Simulation summary

Q: What does PBEsol give for the band of the Si-O stretch of O bonded to Ir and Si (mixed with the rock of CH2 bonded to two C; 2 modes per cell) at the reacting site after the step O-H* + Ir(EtCp)(cod) → O-Ir(cod)* + EtCpH (cod = 1,5-cyclooctadiene) on α-cristobalite SiO2(101) with 4.9 single silanols per nm² (1.6 nm² cell) (remark: not checked against measurements; another conformer than in r2SCAN+rVV10; the product may have lower forms)?
A: The integrated IR absorption intensity per cell, polarised along the surface normal is 200 km/mol.

Task: estimate the ωB97X-D3(BJ) result for gaseous Ru(PF3)4.
Answer: μ 1.68 D